DFT results

With DFT (r2SCAN), we obtain for Ba2InGe in P21/m a germanium 4s occupation number per atom of 1.6, an occupied Ge 4s band centre relative to the VBM of -7.57 eV, a germanium 4p occupation number per atom of 3.7 and an occupied Ge 4p band centre relative to the VBM of -1.32 eV. Calculations on RhInSn2 in Cmcm with DFT (r2SCAN) yield a tin 5s occupation number per atom of 1.4, a barycentre of the filled part of the Sn 5s band referenced to the Fermi energy of -7.63 eV, a tin 5p occupation number per atom of 2.5 and a barycentre of the filled part of the Sn 5p band referenced to the Fermi energy of -3.97 eV. With r2SCAN+rVV10, we obtain for K4CuAgAs2 in C2/m a potassium 3p occupation number per atom of 6.0, an occupied K 3p band centre relative to the VBM of -14.70 eV, a copper 3d occupation number per atom of 9.8, an occupied Cu 3d band centre relative to the VBM of -1.89 eV, a silver 4d occupation number per atom of 9.8 and an occupied Ag 4d band centre relative to the VBM of -4.23 eV. Calculations on Y6Rh2Ga in Immm with DFT (r2SCAN) yield an yttrium 4d occupation number per atom of 2.0, a barycentre of the filled part of the Y 4d band referenced to the Fermi energy of -1.67 eV, a rhodium 4d occupation number per atom of 8.4, a barycentre of the filled part of the Rh 4d band referenced to the Fermi energy of -2.70 eV, a gallium 4s occupation number per atom of 1.2 and a barycentre of the filled part of the Ga 4s band referenced to the Fermi energy of -6.18 eV. Calculations on Sc8RuSn2 in Immm with DFT (r2SCAN) yield a tin 5p occupation number per atom of 3.5 and a barycentre of the filled part of the Sn 5p band referenced to the Fermi energy of -2.80 eV. With DFT (r2SCAN), we obtain for Mn2TeSe2 in Immm a selenium 4p occupation number per atom of 4.7 and a barycentre of the filled part of the Se 4p band referenced to the Fermi energy of -3.15 eV. With r2SCAN+rVV10, we obtain for C7H6AgN5 in P21/c a silver 4d occupation number per atom of 9.8, an occupied Ag 4d band centre relative to the VBM of -2.67 eV, a carbon 2p occupation number per atom of 2.8, an occupied C 2p band centre relative to the VBM of -5.30 eV, a nitrogen 2p occupation number per atom of 3.5 and an occupied N 2p band centre relative to the VBM of -5.22 eV. With DFT (r2SCAN), we obtain for Tb4IrIn in F-43m an indium 5p occupation number per atom of 2.4 and a barycentre of the filled part of the In 5p band referenced to the Fermi energy of -2.09 eV. Calculations on La2Cu3ZnAl4 in P-4m2 with DFT (r2SCAN) yield a zinc 3d occupation number per atom of 9.9, a barycentre of the filled part of the Zn 3d band referenced to the Fermi energy of -7.41 eV, an aluminum 3p occupation number per atom of 2.5 and a barycentre of the filled part of the Al 3p band referenced to the Fermi energy of -2.43 eV. With DFT (r2SCAN), we obtain for TlCuO in I-4m2 an oxygen 2p occupation number per atom of 5.0 and an occupied O 2p band centre relative to the VBM of -3.86 eV. Calculations on V2MoTe5Se in Cm with r2SCAN+rVV10 yield a tellurium 5p occupation number per atom of 4.2, an occupied Te 5p band centre relative to the VBM of -2.85 eV, a selenium 4p occupation number per atom of 4.4 and an occupied Se 4p band centre relative to the VBM of -3.30 eV. With r2SCAN+rVV10, we obtain for LaInBr4 in R-3m a lanthanum 5d occupation number per atom of 1.6, a lanthanum 4f occupation number per atom of 0.2, an occupied La 4f band centre relative to the VBM of -1.89 eV, an indium 5s occupation number per atom of 2.0, an occupied In 5s band centre relative to the VBM of -1.98 eV and an indium 5p occupation number per atom of 0.8. With r2SCAN+rVV10, we obtain for C22H18Cl2N2Pd in P-1 a nitrogen 2p occupation number per atom of 3.5, an occupied N 2p band centre relative to the VBM of -5.44 eV, a hydrogen 1s occupation number per atom of 0.7, an occupied H 1s band centre relative to the VBM of -5.89 eV, a palladium 4d occupation number per atom of 8.7 and an occupied Pd 4d band centre relative to the VBM of -1.59 eV. With DFT (r2SCAN), we obtain for Mn2FeAuN in P4/mmm a manganese 3d occupation number per atom of 5.5, a barycentre of the filled part of the Mn 3d band referenced to the Fermi energy of -2.91 eV, an iron 3d occupation number per atom of 6.6, a barycentre of the filled part of the Fe 3d band referenced to the Fermi energy of -2.53 eV, a gold 5d occupation number per atom of 9.7 and a barycentre of the filled part of the Au 5d band referenced to the Fermi energy of -5.08 eV. Calculations on KGdNiO3 in Cmcm with r2SCAN+U yield a potassium 3p occupation number per atom of 6.0, an occupied K 3p band centre relative to the VBM of -13.19 eV, a gadolinium 5d occupation number per atom of 1.3, an occupied Gd 5d band centre relative to the VBM of -2.79 eV, a gadolinium 4f occupation number per atom of 7.1 and an occupied Gd 4f band centre relative to the VBM of -2.40 eV. With r2SCAN+rVV10, we obtain for Rb3Tl2Br5 in C2/m a rubidium 4p occupation number per atom of 6.0, an occupied Rb 4p band centre relative to the VBM of -9.56 eV, a thallium 6s occupation number per atom of 2.0, an occupied Tl 6s band centre relative to the VBM of -3.40 eV, a thallium 6p occupation number per atom of 0.8 and a bromine 4p occupation number per atom of 5.6. With DFT (r2SCAN), we obtain for HoAgSe2 in I41md a silver 4d occupation number per atom of 9.9, an occupied Ag 4d band centre relative to the VBM of -3.82 eV, a holmium 5d occupation number per atom of 1.8, a selenium 4p occupation number per atom of 4.8 and an occupied Se 4p band centre relative to the VBM of -3.26 eV. Calculations on ScRu2SiC in Cmcm with DFT (r2SCAN) yield a scandium 3d occupation number per atom of 1.7, a barycentre of the filled part of the Sc 3d band referenced to the Fermi energy of -2.50 eV, a ruthenium 4d occupation number per atom of 7.3, a barycentre of the filled part of the Ru 4d band referenced to the Fermi energy of -3.19 eV, a silicon 3p occupation number per atom of 2.8 and a barycentre of the filled part of the Si 3p band referenced to the Fermi energy of -3.95 eV. Calculations on Ni2CuSb in I4/mmm with DFT (r2SCAN) yield an antimony 5p occupation number per atom of 3.8 and a barycentre of the filled part of the Sb 5p band referenced to the Fermi energy of -5.20 eV. With DFT (r2SCAN), we obtain for YScCTe in P63mc an yttrium 4d occupation number per atom of 2.0, a scandium 3d occupation number per atom of 1.7, a carbon 2p occupation number per atom of 3.5, a barycentre of the filled part of the C 2p band referenced to the Fermi energy of -1.84 eV, a tellurium 5s occupation number per atom of 1.7 and a barycentre of the filled part of the Te 5s band referenced to the Fermi energy of -11.63 eV. Calculations on Rb3BaBi(P2O7)2 in P21 with DFT (r2SCAN) yield a bismuth 6p occupation number per atom of 1.2, an occupied Bi 6p band centre relative to the VBM of -4.20 eV, a phosphorus 3p occupation number per atom of 1.1, an occupied P 3p band centre relative to the VBM of -4.91 eV, an oxygen 2p occupation number per atom of 5.1 and an occupied O 2p band centre relative to the VBM of -2.54 eV. Calculations on PtGaSi in P4/nmm with DFT (r2SCAN) yield a platinum 5d occupation number per atom of 8.9, a barycentre of the filled part of the Pt 5d band referenced to the Fermi energy of -4.76 eV, a gallium 4s occupation number per atom of 1.1, a barycentre of the filled part of the Ga 4s band referenced to the Fermi energy of -6.76 eV, a gallium 4p occupation number per atom of 2.1 and a barycentre of the filled part of the Ga 4p band referenced to the Fermi energy of -3.97 eV. With DFT (r2SCAN), we obtain for PdPtZn3Sn2 in P63/mmc a palladium 4d occupation number per atom of 9.3, a barycentre of the filled part of the Pd 4d band referenced to the Fermi energy of -3.78 eV, a platinum 5d occupation number per atom of 9.3, a barycentre of the filled part of the Pt 5d band referenced to the Fermi energy of -3.88 eV, a zinc 3d occupation number per atom of 10 and a barycentre of the filled part of the Zn 3d band referenced to the Fermi energy of -7.66 eV. With DFT (r2SCAN), we obtain for La2NiGe in P21/m a lanthanum 5d occupation number per atom of 2.2, a barycentre of the filled part of the La 5d band referenced to the Fermi energy of -1.78 eV, a lanthanum 4f occupation number per atom of 0.2, a barycentre of the filled part of the La 4f band referenced to the Fermi energy of -1.35 eV, a nickel 3d occupation number per atom of 8.8 and a barycentre of the filled part of the Ni 3d band referenced to the Fermi energy of -1.85 eV. With r2SCAN+rVV10, we obtain for C6H13FO5 in P21 a fluorine 2p occupation number per atom of 5.3 and an occupied F 2p band centre relative to the VBM of -4.85 eV. With DFT (r2SCAN), we obtain for Y2ScAgC in P4/mmm an yttrium 4d occupation number per atom of 2.0, a barycentre of the filled part of the Y 4d band referenced to the Fermi energy of -1.81 eV, a scandium 3d occupation number per atom of 1.7, a barycentre of the filled part of the Sc 3d band referenced to the Fermi energy of -1.61 eV, a silver 4d occupation number per atom of 9.7 and a barycentre of the filled part of the Ag 4d band referenced to the Fermi energy of -4.63 eV. Calculations on TiIr4Zn2Sn in P4/mmm with DFT (r2SCAN) yield a titanium 3d occupation number per atom of 2.8, a barycentre of the filled part of the Ti 3d band referenced to the Fermi energy of -3.25 eV, an iridium 5d occupation number per atom of 8.3, a barycentre of the filled part of the Ir 5d band referenced to the Fermi energy of -3.23 eV, a zinc 3d occupation number per atom of 10 and a barycentre of the filled part of the Zn 3d band referenced to the Fermi energy of -7.61 eV. Calculations on Ba3Sr3Ca in C2/m with DFT (r2SCAN) yield a barium 5p occupation number per atom of 6.0 and a barycentre of the filled part of the Ba 5p band referenced to the Fermi energy of -14.78 eV. With DFT (r2SCAN), we obtain for Rb3(CO3)F in R-3c a fluorine 2p occupation number per atom of 5.9 and an occupied F 2p band centre relative to the VBM of -2.86 eV. Calculations on CsZnIn2Cl5 in I4/mcm with r2SCAN+rVV10 yield an indium 5p occupation number per atom of 0.8, a chlorine 3p occupation number per atom of 5.6 and an occupied Cl 3p band centre relative to the VBM of -2.79 eV. With r2SCAN+rVV10, we obtain for Ba3AgAs4 in Immm a barium 5p occupation number per atom of 6.0, a barycentre of the filled part of the Ba 5p band referenced to the Fermi energy of -13.57 eV, a silver 4d occupation number per atom of 9.8, a barycentre of the filled part of the Ag 4d band referenced to the Fermi energy of -4.79 eV, an arsenic 4s occupation number per atom of 1.8 and a barycentre of the filled part of the As 4s band referenced to the Fermi energy of -10.36 eV. Calculations on C11H15NO3 in P-1 with r2SCAN+rVV10 yield a carbon 2p occupation number per atom of 2.8, an occupied C 2p band centre relative to the VBM of -4.99 eV, a hydrogen 1s occupation number per atom of 0.7, an occupied H 1s band centre relative to the VBM of -5.64 eV, an oxygen 2p occupation number per atom of 4.6 and an occupied O 2p band centre relative to the VBM of -4.07 eV.